gaseous Co(O2CH)2, name: bis(formato)cobalt by binary-encounter-Bethe (BEB) theory on Hartree-Fock orbitals with an ωB97M-V threshold (remark: not checked against measurements; Hartree-Fock's electronic state may differ from DFT's) => Maxwellian electron-impact ionization rate coefficient at T_e = 2 eV 7.9e-17 m³/s, Maxwellian electron-impact ionization rate coefficient at T_e = 3 eV 8.9e-16 m³/s, Maxwellian electron-impact ionization rate coefficient at T_e = 5 eV 7.8e-15 m³/s, Maxwellian electron-impact ionization rate coefficient at T_e = 10 eV 5.3e-14 m³/s
a free-standing (001) film of 6 cation layers cut from polar orthorhombic (Pca21) ZrO2, polar axis c, 1×2 cell, with 1 × (OH⁻ added on the positive face and H⁺ added on the negative face) per 53 Å² cell by r²SCAN+rVV10 (remark: not checked against measurements) => average metal–oxygen bond distance for O bonded to 2 cations at the positively poled surface 1.98 Å, average Bader charge of 2-fold coordinated O on the positive polar surface -1.23 e, average metal–oxygen bond distance for O bonded to 3 cations at the positively poled surface 2.11 Å, average Bader charge of 3-fold coordinated O on the positive polar surface -1.34 e, average metal–oxygen bond distance for O bonded to 4 cations at the positively poled surface 2.26 Å, average Bader charge of 4-fold coordinated O on the positive polar surface -1.38 e
In_Sn defect in a free-standing 1T-SnS2 monolayer by HSE06 hybrid DFT (remark: not checked against measurements) => neutral formation energy referenced to solid In and α-Sn 1.13 eV
SiHCl3 adsorbate on an unpassivated Si0.5Ge0.5(100) substrate, p(2×2) buckled-dimer reconstruction, coverage 0.82 per nm², reacted: split into SiHCl2 (on Ge) and Cl (on Si), 1 Si-Cl bond opened by RPBE-D3//r²SCAN+rVV10 (remark: the same calculation in r2SCAN+rVV10 missed its lab check; one random arrangement of the alloy; other products may be lower) => ΔE_ads, reactive, from the gas phase (exothermic < 0) -1.80 eV
bare Ru(0001), reaction [C4H7O]* + Ru(EtCp)(dmpd) → dmpd* + [C4H7O]Ru(EtCp)* (Ru(EtCp)(dmpd) = (2,4-dimethylpentadienyl)(ethylcyclopentadienyl)ruthenium) at a full inhibitor layer of butanal (bound by butanal → C4H7O* + ½ H2; 3.8 per nm²), 1.57 nm² cell, gas at 10 Pa by transition-state theory on optB88-vdW//r²SCAN+rVV10 (remark: not checked against measurements; from a constrained structure, not a true saddle; the final products' energy is unknown; with estimated vibrations) => log10 of the net rate per site in s⁻¹ at 150 °C, ignoring competing reactions -53.9, log10 of the net rate per site in s⁻¹ at 250 °C, ignoring competing reactions -43.8, log10 of the net rate per site in s⁻¹ at 350 °C, ignoring competing reactions -36.9
gas-phase ion-pair formation e⁻ + HfCl3(OtBu) → HfCl3⁻ + OtBu⁺ (rearranged) + e⁻ by r²SCAN-D4//ωB97X-D3(BJ) (remark: not checked against measurements) => reaction threshold energy from thermochemistry at 0 K 10.19 eV
MFM capacitor at V = 0 (film: Pca21 HfO2 (001), both electrodes: TaN (111) with N termination), 8-cation-layer film, NaCl-type TaN coherently strained to it, single domain, atomically abrupt interfaces, cubic fluorite as the polarization reference by HSE06 band edges on the r²SCAN+rVV10 line-up (remark: this method missed its lab check; an electrode reconstructed) => electron injection barrier at the electrode from which the polarization points away 2.14 eV, electron SBH at the interface on the head side of the polarization vector 3.65 eV, hole Schottky barrier height with polarization pointing away from the interface 4.11 eV, hole Schottky barrier height with polarization pointing toward the interface 2.60 eV
SiO2 on Si(001), O atom (bonded to 2 Si at 1.60 Å with an angle of 152°; 3.9 Å from the defect's centre; 2.6 Å into the amorphous SiO2 from the interface) at an O vacancy (charge 0; 3.9 Å into the amorphous SiO2 from the interface) in a stack by r²SCAN ΔSCF on HSE06 geometries (remark: atoms' shifts narrowly missed their lab check; one small model of the interface) => ΔE_B(O 1s) relative to the same atom in the defect-free system -0.10 eV
CuAu-ordered Ga0.5Al0.5As, Cl(i), alloy with an ordered atomic arrangement by r2SCAN meta-GGA => chlorine Bader net charge at a total defect charge of +1 -0.72 e, chlorine Bader net charge at a total defect charge of -1 -0.96 e
amorphous InGaZnO4 with a low mass density of 5.24 g cm⁻³, Zn atom (bonded to 4 O; 3.16 Å from the defect) at an O vacancy (charge 0; the missing O was bonded to 1 Ga and 2 Zn; nearest metals Ga at 1.4 Å, Zn at 1.6 Å, Zn at 2.4 Å, Zn at 3.2 Å and In at 3.5 Å) by LAK on r²SCAN geometries (remark: such values missed their lab check; a learned potential made the glass) => ⁶⁷Zn NQCC (C_Q) 38.9 MHz
gas-phase ion-pair formation e⁻ + GeMeCl → GeMe⁺ + Cl⁻ + e⁻ by B2GP-PLYP-D3(BJ)//ωB97X-D3(BJ) (remark: not checked against measurements) => reaction threshold energy from thermochemistry at 0 K 7.58 eV
reaction Al(C2H5)2(Cp)* → Al(C2H5)(Cp)* + C2H5* on Al/Ir-terminated IrAl(110) by harmonic transition-state theory on rev-vdW-DF2 (remark: this method missed its lab check on barriers) => log10 k_f(200 °C) in s⁻¹ 8.9, log10 k_f(300 °C) in s⁻¹ 9.7, log10 k_f(400 °C) in s⁻¹ 10.3, base-10 logarithm of the per-site reverse rate constant in s⁻¹ at 300 °C and unit coverages 5.7, log10 of the reaction probability per incident gas molecule at 300 °C 0.0